tetragonal ordered Ta₀.₅Nb₀.₅Al in P4/mmm, neutral vacancy on the Nb sublattice (V_Nb), 32 atoms/cell by r2SCAN -> mean outward relaxation of the nearest neighbours around the defect -0.034 Å, max. displacement of host atoms 0.046 Å
TiRhCuAl in F-43m, neutral Cu vacancy, 32-atom cell by r2SCAN -> mean outward relaxation of the nearest neighbours around the defect -0.065 Å, max. displacement of host atoms 0.133 Å
trigonal AuSn₂Zr₆ in P31m, neutral antisite Au on the Zr sublattice (Au_Zr) (13-fold site), 27 atoms/cell by r2SCAN -> mean outward relaxation of the nearest neighbours around the defect -0.039 Å, max. displacement of host atoms 0.181 Å
tetragonal AuIn₂Ti in P4/mmm, neutral vacancy on the Ti sublattice (V_Ti), 32 atoms/cell by r2SCAN -> mean outward relaxation of the nearest neighbours around the defect -0.036 Å, max. displacement of host atoms 0.117 Å
rhombohedral CCrN₄Ti₄ in R3̄m, neutral antisite Ti on the Cr sublattice (Ti_Cr), 40 atoms/cell by r2SCAN -> mean outward relaxation of the nearest neighbours around the defect 0.023 Å, max. displacement of host atoms 0.031 Å
rhombohedral As₃Cd₄K in R3̄m, neutral vacancy on the K sublattice (V_K), 32 atoms/cell by r2SCAN -> mean outward relaxation of the nearest neighbours around the defect 0.014 Å, max. displacement of host atoms 0.094 Å
orthorhombic MnO₄Ti in Cccm, neutral vacancy on the Mn sublattice (V_Mn), 36 atoms/cell by r2SCAN -> mean outward relaxation of the nearest neighbours around the defect 0.199 Å, max. displacement of host atoms 0.240 Å
monoclinic As₂Ni₅ in C2/c, neutral vacancy on the Ni sublattice (V_Ni) (11-fold site), 28 atoms/cell by r2SCAN -> mean outward relaxation of the nearest neighbours around the defect -0.025 Å, max. displacement of host atoms 0.130 Å
rhombohedral P₃RbZn₄ in R3̄m, neutral vacancy on the Zn sublattice (V_Zn) (4-fold site), 32 atoms/cell by r2SCAN -> mean outward relaxation of the nearest neighbours around the defect 0.028 Å, max. displacement of host atoms 0.362 Å
Pd3CuO6 in Cmmm, neutral Pd vacancy (4-fold site), 30-atom cell by r2SCAN -> mean outward relaxation of the nearest neighbours around the defect -0.052 Å, max. displacement of host atoms 0.128 Å
tetragonal AuIn₈Y₂ in P4/mmm, neutral vacancy on the In sublattice (V_In) (site 1 of 3), 33 atoms/cell by r2SCAN -> mean outward relaxation of the nearest neighbours around the defect -0.037 Å, max. displacement of host atoms 0.109 Å
TiMo3C2N2 in P3m1, neutral Ti-on-Mo antisite (site 1 of 3), 32-atom cell by r2SCAN -> mean outward relaxation of the nearest neighbours around the defect 0.016 Å, max. displacement of host atoms 0.066 Å